compound	symmetry	system	method	remark	result
BiIn3S6	P21/m	-	LDA	doubtful: it includes the strain energy of another functional's geometry	formation energy -0.66 eV/atom
Pb2CdSn2S5	R-3m	(11-20) surface, 4.1 Å film	HSE03	-	theoretical VBM–CBM gap 2.10 eV
K2NaYCl6	R-3	-	PBEsol	-	static ε_r 9.2
α-Ga2O3	R-3c	(11-20) surface plane, 5.0 Å slab	HSE06	-	mean nearest-neighbour distance 1.873 Å; film thickness (nucleus to nucleus) 4.323 Å; minimum interatomic distance 1.802 Å